Computed values

* a bilayer of boron phosphide on WSSe (S-W-Se from the bottom) in AbA Cb stacking, sites lettered from the bottom, anions in capitals, strained to a common lattice: rev-vdW-DF2 (remark: not checked against measurements) change in electrostatic potential from the bottom vacuum to the top vacuum 877.4 mV, rigid-layer shear (C) mode frequency 27.4 cm^-1, rigid-layer LBM frequency 55.4 cm^-1
* H-terminated 4H-SiC(0001) (one H per top Si) with 12.2 H per nm² replaced by Br, 0.98 nm² cell: HSE06//r2SCAN+rVV10 (remark: a rebuilt layer, which a real surface needn't reach; on the hexagonally stacked one of this polytype's two terraces; r2SCAN+rVV10 missed its lab check on level shifts) vacuum level offset between the modified and unmodified surfaces (modified minus unmodified), referenced to the bulk-like region of the slab 0.30 eV
* alpha-Al2O3 in No. 167, La(Al)–Y(Al) pair, charge +1, spin 1/2, about C1 symmetry, nucleus: O with 4 Al at 1.86 to 1.98 Å, 2.61 Å from the atom with the most spin: HSE06 isotropic ¹⁷O HFCC -2.49 MHz, anisotropic ¹⁷O hyperfine coupling constant b (A∥ = a + 2b) -3.62 MHz, nuclear quadrupole coupling constant of ¹⁷O 2.29 MHz, asymmetry parameter of the electric-field-gradient (EFG) tensor 0.58, N↑ − N↓ in the atom's Voronoi cell 0.018 electrons, p-projected spin magnetization within the atom's PAW sphere 0.017 electrons
* beta-Si3N4, Tc(Si) defect, net spin 0 μB at charge -3 and 1 μB at charge -4, in a metastable form at charge -4: r2SCAN (remark: one charge is never the lowest (negative U); an unsure charge correction; one charge would lose its carrier to a band; such barriers missed their lab check, and real ones can be far lower) classical electron-capture energy barrier from the crossing of the configuration-coordinate curves, initial charge -3 0.34 eV, ΔEb for e⁻ capture (Marcus), initial charge state -3 0.31 eV